DFT results

DFT-r2SCAN run on Sc4Co3Al16 [P4/mmm, tetragonal] finished: elastic stiffness constant C11 = 195 GPa, elastic stiffness constant C12 = 77.1 GPa, elastic stiffness constant C13 = 48.1 GPa, elastic stiffness constant C33 = 219 GPa, elastic stiffness constant C44 = 64.7 GPa, elastic stiffness constant C66 = 95.4 GPa